DFT results

We ran RPBE on a single Ru adatom on one layer of pseudomorphic Ir on Ru(0001) (remark: the same calculation in r2SCAN+rVV10 missed its lab check on metal adatoms; functionals disagree on its spin; the added element's arrangement is assumed) and found that its adatom adsorption energy, E_ads = E(slab+atom) − E(slab) − E(atom) is -4.298 eV.
We ran r2SCAN meta-GGA on monoclinic (P21/c) ZrO₂ where Y occupies 12.5% of the cation sites and F occupies 6.25% of the anion sites (0 GPa, Zr₂₈Y₄O₆₀F₄ quasirandom supercell, single configuration) (remark: not checked against measurements) and found that its energy relative to the polar orthorhombic Pca2_1 phase is -42.6 meV per formula unit.
We ran r2SCAN+rVV10 on a slab model of the monoclinic HfO₂ (010) surface (P21/c, free-standing, 2 cation layers) (no adsorbates) (remark: not checked against measurements; it may have no barrier to the lower form; only metastable; the k-mesh can miss a band edge) and found that its electron affinity from the bulk CBM, averaged over both surfaces is 2.85 eV.
We ran PBEsol ΔSCF on r2SCAN geometries on Ga on Zn's site next to a vacancy of In in InGaZnO4 in P2/m (Ga and Zn ordered in rows, charge -2, on the In site with 6 O at 2.15 to 2.21 Å, atom: O with 1 Ga at 1.82 Å and 2 In at 2.11 Å, 1.8 Å from the defect) (remark: such values missed their lab check) and found that its ΔEB(O 1s) relative to the same site in the perfect lattice is -0.88 eV and its ΔEB(O 1s) relative to the perfect-crystal O site average is -1.12 eV.